- gas-phase reaction Zn(GeH3)Cl → ZnCl + GeH3: r2SCAN-D4//PBE0-D3(BJ) BDE at 298 K 279.2 kJ/mol
- gas-phase reaction Zn(SiMe3)Cl → ZnCl + SiMe3: ωB97M(2)//PBE0-D3(BJ) BDE at 298 K 306.6 kJ/mol
- O interstitial in amorphous In-Ga-Zn-O (In:Ga:Zn = 5:1:6), at a site where it rests at charge 0 as a peroxide ion, with O bonded to Zn at 1.97 Å, Zn at 1.99 Å, and O bonded to In at 2.15 Å, In at 2.24 Å, Fermi level at the conduction band minimum, against ½O2: DD-PBE0 (remark: a learned potential made the glass; not checked against measurements, and a related check on crystals missed; a single hole may be bound too weakly; one site in one model) formation energy of the defect in the -1 charge state 0.58 eV
- the reaction SiCl3CH3* → SiCl2CH3* + Cl* on Si-terminated TaSi2(10-12): optB88-vdW//rev-vdW-DF2 (remark: not checked against measurements) ΔE of reaction with adsorbates at infinite separation -0.70 eV
- bare (111)-oriented rhodium surface, S atom (bonded to O and 2 Cl, and to Rh of the surface) of intact adsorbed SOCl2, surface coverage 1.01 nm⁻²: RPBE ΔSCF on r2SCAN+rVV10 geometries (remark: at best metastable, as a reacted form is lower) binding energy of the S 2p3/2 photoemission line (zero at the Fermi level, calibrated using one measured line) 165.22 eV
- ferroelectric orthorhombic HfO2, oxygen vacancy, at the O site with 4 Hf neighbors (average distance 2.18 Å), spin moment 0 μB in the 0 charge state and 1 μB in the -1 charge state: r2SCAN + one-dimensional multiphonon theory with HSE06 coupling (remark: from an extrapolated curve; such values missed their lab check badly, and real capture can be far faster) electron trapping cross-section at 300 K, direct multiphonon mechanism, trap charge 0 before capture 4.4e-15 cm²
- MgO (space group Fm-3m), recoil event initiated on the magnesium sublattice, PKA coordinated by 6 O, 184-atom supercell, 0 K, recoil direction [-1 -0.15 0.14], 12° from the direction to a bonded neighbor, impact parameter 0.4 Å with the O atom 2.0 Å ahead, single trajectory, PKA energy 81 eV: r2SCAN (remark: not checked against measurements) trajectory's peak potential energy above that of the defect-free crystal 57.11 eV
- gas-phase dissociative ionization e⁻ + SiH2(NsBu2) → SiH2⁺ + NsBu2 + 2 e⁻: ωB97M-V//ωB97X-D3(BJ) (remark: not checked against measurements) reaction threshold energy from thermochemistry at 0 K 11.81 eV
- bare CoSi2(111), ending in a Si-Co-Si trilayer, surface Co atom (bonded to 7 Si, and to 2 C of the adsorbate; 0.4 Å below the adsorbate-free surface's top heavy atom; one of 3 alike) beside intact adsorbed benzene, coverage 0.91 per nm²: RPBE ΔSCF on r2SCAN+rVV10 geometries (remark: its lab check passed, but had no case like this; its calibration, in a metal, may not carry over) binding energy of the Co 2p3/2 photoemission line (zero at the Fermi level, calibrated using one measured line) 778.69 eV
- amorphous InGaZnO4 of low density (5.53 g/cm³), O atom (of a hydroxyl; neighbours In at 2.13 Å (which has 5 O), In at 2.16 Å (6 O); H at 0.982 Å; 0.98 Å from the defect) at interstitial H (charge -1; as a hydroxyl; nearest metals Zn at 2.3 Å, In at 2.5 Å, In at 2.6 Å, In at 3.0 Å and Ga at 3.5 Å): LAK on r2SCAN geometries (remark: such values missed their lab check; a learned potential made the glass; metals trap two of the electrons, and in HSE06 such forms are almost never as stable as charge +1; includes a lasting rearrangement of the glass) ¹⁷O C_Q -5.79 MHz, asymmetry parameter η of the electric field gradient tensor 0.67
- amorphous SiO2 with 4.1 OH/nm², reaction OH* + benzotriazole → C6H4N3* + H2O, at a gas pressure of 10 Pa, in a 1.45 nm² simulation cell: transition-state theory on rev-vdW-DF2//r2SCAN+rVV10 (remark: this method missed its lab check on sticking probabilities; one patch of a glass that a learned potential made; the slab has a lower form) log10 of the net rate per site in s⁻¹ at 150 °C, for this reaction in the absence of competing ones -1.9, log10 of the net rate per site in s⁻¹ at 250 °C, for this reaction in the absence of competing ones -1.1, log10 of the net rate per site in s⁻¹ at 350 °C, for this reaction in the absence of competing ones -1.2, log10 of the net rate per site in s⁻¹ at 450 °C, for this reaction in the absence of competing ones -1.3
- alpha-Al2O3 (space group R-3c), As on Al's site, charge 0: r2SCAN average net Bader charge of 3 oxygen atoms at a distance of 2.0 Å from the defect centre -1.54 e, average net Bader charge of 3 oxygen atoms at a distance of 2.1 Å from the defect centre -1.56 e, net Bader charge of one aluminum atom located 2.8 Å from the centre of the defect 2.51 e, average net Bader charge of 3 aluminum atoms at a distance of 2.9 Å from the defect centre 2.51 e, average net Bader charge of 3 oxygen atoms at a distance of 3.2 Å from the defect centre -1.67 e, average net Bader charge of 2 aluminum atoms at a distance of 3.2 Å from the defect centre 2.51 e
- a-ZrO2, one Ne atom, at the transition state in the bottleneck of one simulation cell, within a ring of 4 Zr and 4 O, centered 0.75 Å from the nearest atom of the unperturbed glass, shortest contact Ne···O 2.28 Å: r2SCAN+rVV10 (remark: a learned potential made the glass; bonds of the glass change) Bader atomic charge Q(Ne) -0.06 e, max. atomic displ. (host atoms) 2.21 angstrom, strain energy of the glass network 1.66 eV
- CaNi2P2 (space group I4/mmm), orientation-averaged, single crystal, diffuse surface scattering (p = 0): r2SCAN + a Boltzmann size-effect model (remark: not checked against measurements; its bulk resistivity comes from a calculation that missed its lab check) square-wire resistivity at 295 K and 5 nm linewidth 40.7 μΩ-cm, square-wire resistivity at 295 K and 10 nm linewidth 28.0 μΩ-cm, square-wire resistivity at 295 K and 20 nm linewidth 21.4 μΩ-cm, square-wire resistivity at 295 K and 50 nm linewidth 17.4 μΩ-cm
- dissociation of adsorbed CH3C(C)C(C)CH2 into adsorbed CH2C(C)C(C)CH2 and H on Ru(0001): harmonic transition-state theory on rev-vdW-DF2 (remark: this method missed its lab check on barriers) log10(k_f/s⁻¹) at 200 °C 4.7, log10(k_f/s⁻¹) at 300 °C 6.1, log10(k_f/s⁻¹) at 400 °C 7.1, log10 of the reverse rate constant in s⁻¹ at 300 °C, per site at unit coverages 5.4
- wurtzite Al0.67Sc0.33N(0001) film sandwiched between Ti-terminated TiN(111) electrodes under short-circuit conditions, 8 cation planes thick, ordered alloy with zigzag chains of the rarer cation, rock-salt TiN strained to fit the film, abrupt single-domain model, with 2/3 N added for each outermost cation at its top interface, polarized away from the top interface: RPBE on r2SCAN+rVV10 geometries (remark: not checked against measurements; the electrode is strained by up to 5.6%; an electrode reconstructed; includes any change in the interface's reconstruction) ΔE(stoichiometric → N-rich interface), with N taken from N2 at 0 K, uncorrected -1.16 eV per N added